DFT results

r2SCAN+rVV10 predicts that K₃SbSe₃S (R3c, no. 161) has a magnitude of e²qQ/h at the Sb site of 25.4 MHz, a highest Sb NQR frequency of 7.61 MHz, a zz component of the Se electric-field-gradient tensor in its principal axis system of 47.0 ×10²¹ V/m², a (V_xx − V_yy)/V_zz at the Se site of 0.03, a zz component of the S electric-field-gradient tensor in its principal axis system of 20.1 ×10²¹ V/m² and a (V_xx − V_yy)/V_zz at the S site of 0.00.
r2SCAN meta-GGA predicts that CaMgZn (Pbcm) has a magnitude of e²qQ/h at the Mg site of 4.52 MHz, a highest Mg NQR frequency of 1.30 MHz, a zz component of the Zn electric-field-gradient tensor in its principal axis system of -2.83 ×10²¹ V/m², a (V_xx − V_yy)/V_zz at the Zn site of 0.05, a magnitude of e²qQ/h at the Zn site of 8.35 MHz and a highest Zn NQR frequency of 2.50 MHz.